DFT results

Calculations on Ta-site Sb in amorphous Ir45Ta55 (site average) with DFT (r2SCAN) (remark: this method missed its lab check; a learned potential made the glass; only 2 sites gave a value; sites were chosen for an easy hop of the host's atom) yield an activation energy of the vacancy hop relative to Ta's own (barrier difference less binding) of -0.87 eV.

Calculations on Pt on Ta's site in amorphous Ir45Ta55 (mean over sites) with DFT (r2SCAN) (remark: this method missed its lab check; a learned potential made the glass; only 2 sites gave a value; sites were chosen for an easy hop of the host's atom) yield an activation energy of the vacancy hop relative to Ta's own (barrier difference less binding) of 0.31 eV.

With DFT (r2SCAN), we obtain for Ta-site Bi in amorphous Ni50Ta50 (site average) (remark: this method missed its lab check; a learned potential made the glass; some hops end in hardly any well; only 2 sites gave a value; sites were chosen for an easy hop of the host's atom) an activation energy of the vacancy hop relative to Ta's own (barrier difference less binding) of -1.00 eV.

Calculations on Ta-site La in amorphous TaB2 (site average) with RPBE on r2SCAN geometries (remark: not checked against measurements; a learned potential made the glass; other atoms move most in some hops; some hops differ from the host atom's; only 2 sites gave a value; sites were chosen for an easy hop of the host's atom) yield an activation energy of the vacancy hop relative to Ta's own (barrier difference less binding) of -1.72 eV.